DFT results

compound, space group, case, method, result
strontium gallium nitride (Sr6GaN5), P63/mcm, temp. 600 K, r2SCAN meta-GGA, 50% quantile of the κL-weighted phonon frequency distribution 46 cm^-1; 90% quantile of the κL-weighted phonon frequency distribution 137 cm^-1
InAlSe3, Cmc21, at 300 K, r2SCAN+rVV10, median speed of the phonons responsible for heat conduction along the easiest heat-flow direction 1.6 km/s; median lifetime of phonons carrying heat along the best-conducting direction 20 ps